a-Al2O3 slab with 7.2 surface OH per nm², reaction [C6H6N]* + MoO2Br2 → Br* + [C6H6N]MoO2Br at a full inhibitor layer of aniline (bound by aniline + OH* → C6H6N* + H2O; 4.5 per nm²), 10 Pa gas pressure, 1.11 nm² cell by transition-state theory on HSE06-D3(BJ)//r2SCAN+rVV10 (remark: not checked against measurements; from a constrained structure, not a true saddle; one patch of a glass that a learned potential made; the slab has a lower form; the top may be a constrained point on the way into the layer; with estimated vibrations) => Arrhenius activation energy of the reaction from the adsorbed state at 400 °C 1.41 eV, log10 of the surface reaction rate constant relative to the adsorbed state, k in s⁻¹, T = 400 °C 1.6, log10 of the probability of reaction per gas-surface collision at 400 °C -13.9
the reaction (CH3)2NNH2* → CH3N(CH2)NH2* + H* on Ru(0001) precovered with 1.9 (EtCp) per nm², 1.59 nm² cell by r2SCAN+rVV10//rev-vdW-DF2 (remark: the same calculation in rev-vdW-DF2 missed its lab check on clean surfaces' barriers) => forward activation barrier from the adsorbed reactant 0.72 eV
Os vacancy on the Si-terminated (111) surface of CsCl-type OsSi, ideal bulk truncation, energetically most favorable termination by RPBE (remark: the same calculation in r2SCAN missed its lab check on pure metals' adatoms; a lower path may exist; this ideal face wouldn't be stable in equilibrium) => hopping barrier 2.92 eV, ΔEf + ΔEm for diffusive transport, stoichiometric crystal at 300 °C 3.36 eV
amorphous InGaZnO4 of low density (4.75 g/cm³), O vacancy (charge +1; the missing O was bonded to 2 In and 1 Zn; nearest metals In at 2.0 Å, In at 2.5 Å, Zn at 2.7 Å, Ga at 3.3 Å and In at 3.6 Å) by LAK on r2SCAN geometries (remark: not checked against measurements; a learned potential made the glass; this form is never the stable one in HSE06) => standard deviation of the full EPR spectrum due to In, Ga and H hyperfine splittings 488.9 mT, square root of the second central moment of the full EPR spectrum due to In, Ga and H hyperfine interactions without the nucleus contributing most 2.7 mT, spin participation number divided by the number of atoms in the cell (N ≈ 170) 0.034
P4mm BaTiO3(001) slab between two NiO2-terminated LaNiO3(001) electrodes held at the same potential, 17 cation planes thick, ending in BaO, cubic perovskite LaNiO3 strained to fit the film, abrupt single-domain model, planes counted from the interface that the polarization points away from by r2SCAN+rVV10 (remark: not checked against measurements) => mean cation Bader charge q_Bader in cation plane 13 1.56 e, mean cation Bader charge q_Bader in cation plane 14 2.30 e, mean cation Bader charge q_Bader in cation plane 15 1.56 e, mean cation Bader charge q_Bader in cation plane 16 2.30 e, mean cation Bader charge q_Bader in cation plane 17 1.56 e
Σ37 (610)[001] symmetric tilt grain boundary in fcc Ir by RPBE (remark: not checked against measurements) => interfacial work of separation 3.76 J m-2
Cu(111) (clean surface), reaction RuCp2 → C10H9Ru* + H* (by C-H scission; RuCp2 = bis(cyclopentadienyl)ruthenium) at a full inhibitor layer of butylphosphonic acid (bound by BuPO3H2 → PC4H10O3* + ½ H2; 5.4 per nm²), 1.48 nm² surface unit cell by r2SCAN+rVV10 (remark: not checked against measurements; a surface atom is drawn up, over an unknown barrier; an inhibitor lifts off the surface, over an unknown barrier; from a constrained structure, not a true saddle; includes a rearrangement of the surface; the inhibitors move aside, over an unknown barrier) => TS energy relative to separated reactants 3.94 eV, activation energy Ea referenced to the adsorbed state 4.39 eV, shift of the transition-state energy by the inhibitor, inhibited less uninhibited surface, each at its best site 3.72 eV
wurtzite ZnO, manganese dopant on a zinc site (Mn_Zn), lowest-energy configuration for each charge state by DD-r2SCAN (remark: not checked against measurements) => lowest eigenvalue of the elastic dipole tensor in charge state 0 (positive for lattice expansion) 2.9 eV, intermediate eigenvalue of the elastic dipole tensor in charge state 0 (positive for lattice expansion) 3.1 eV, highest principal component of the elastic dipole tensor, P_max (charge state 0, positive for expansion of the host) 3.1 eV
rutile cell of 8 TiO2 formula units with 2 Ti replaced with Al and 1 O atom removed, lowest-energy config. found, (001) film, -2% biaxial strain, SG Cm, ideal rutile axes a ≤ b, single-domain, 0 K, const. strain by r2SCAN+rVV10 with PBEsol's Born charges and ε∞ (remark: this method missed its lab check; undoped rutile TiO2 comes out much too soft) => average static dielectric constant 42.5, out-of-plane static dielectric constant 62.7, static κ along the a axis 32.4, static κ along the b axis 32.4, c-axis static κ 62.8
an O vacancy with added H near the interface of amorphous Al2O3 on bixbyite In2O3(001), 0.0 Å into the bixbyite In2O3 from interface 1 by TASK (remark: one site in one model; the passivant doesn't stay bonded at the defect; a nearby site is lower; a lower state of another sort isn't counted; the same calculation in HSE06 missed its lab check) => +3/+1 transition level above the VBM of bixbyite In2O3 1.01 eV
the 180° domain wall on (10-10) in wurtzite BeO, the zigzag inversion boundary IDB* by r2SCAN+rVV10 => mean bond distance around Be atoms in the domain interior 1.643 angstrom, average bond length of Be at the domain wall 1.636 angstrom, ⟨d(Be)⟩, saddle point of wall motion 1.627 angstrom
NbRh3 in P63/mmc, monocrystalline, zero surface specularity, mean over crystallographic orientations by PBEsol + a Boltzmann size-effect model (remark: not checked against measurements; its bulk resistivity comes from a calculation that missed its lab check) => thin-film resistivity at 295 K and 5 nm thickness 19.5 μΩ-cm, thin-film resistivity at 295 K and 10 nm thickness 14.8 μΩ-cm, thin-film resistivity at 295 K and 20 nm thickness 12.3 μΩ-cm, thin-film resistivity at 295 K and 50 nm thickness 10.8 μΩ-cm
lone aluminum adatom on suspended monolayer 1H-TaS2 with one oxygen dopant replacing an S atom of the upper face by rev-vdW-DF2 (remark: not checked against measurements) => Ea for penetration of the sheet from above, from the landing site 2.91 eV, bottom-to-top penetration barrier (Eb) from the as-landed adsorbed state 2.68 eV
calcium and germanium co-doped GaN, hexagonal BN-like polymorph with planarity enforced, 8.33% and 8.33% of cation sites respectively, zero pressure, one Ga40Ca4Ge4N48 SQS by PBEsol (remark: not checked against measurements) => energy difference from the wurtzite phase, E − E_wurtzite 394.7 meV per formula unit
gas-phase reaction Lu(NEt2)3 → LuH(NEt2)2 + EtN=CHMe by ωB97M(2)//PBE0-D3(BJ) (remark: not checked against measurements) => ΔH(298 K) of reaction 178.5 kJ mol⁻¹
silicon-doped R3m InGaZnO4 with a dopant concentration of 3.1×10²¹ cm⁻³ (25% of the gallium sites), host crystal with unmixed Ga and Zn layers at its undoped r2SCAN lattice constants, regularly spaced neutral dopants, without spin-orbit effects by HSE06 on r2SCAN geometries (remark: this method missed its lab check) => electron conductivity effective mass 0.643 m0, bare free-carrier plasmon energy 2.56 eV